r2SCAN meta-GGA gives orthorhombic AuZn2 (Cmcm) an incompressibility of 118 GPa. r2SCAN meta-GGA predicts that tetragonal Ga3Y2Zn5 (P-4m2) has an incompressibility of 86 GPa. r2SCAN meta-GGA predicts that orthorhombic Al2BiLaO6 (Imm2) has an incompressibility of 166 GPa. r2SCAN+U+rVV10 gives monoclinic Br2H6N2Ni (C2/m) an incompressibility of 23 GPa. r2SCAN meta-GGA gives monoclinic GaMg2Sr2 (C2/c) an incompressibility of 28 GPa. r2SCAN meta-GGA gives NbRu6Al5 (Cmmm) an incompressibility of 229 GPa. r2SCAN meta-GGA gives Mg6PdAu2 (P-3m1) an incompressibility of 67 GPa. r2SCAN meta-GGA gives Ba2PtSi3 (Pmm2) an incompressibility of 66 GPa. r2SCAN+U gives monoclinic O9V3Zr (Cc) an incompressibility of 35 GPa. r2SCAN meta-GGA gives Ag8Al2Sn (C2/m) an incompressibility of 99 GPa. r2SCAN+rVV10 gives C16H12N2O (P1) an incompressibility of 10 GPa. r2SCAN meta-GGA gives monoclinic Ga3RhZr2 (Cm) an incompressibility of 136 GPa. r2SCAN meta-GGA predicts that orthorhombic LiO3Sb (Pnna) has an incompressibility of 116 GPa. r2SCAN meta-GGA gives tetragonal Au3Pd12Zn (P4/mmm) an incompressibility of 175 GPa. r2SCAN meta-GGA gives orthorhombic AlRhRuY2 (Imm2) an incompressibility of 114 GPa. r2SCAN+rVV10 predicts that triclinic C10H8O3 (P-1) has an incompressibility of 14 GPa.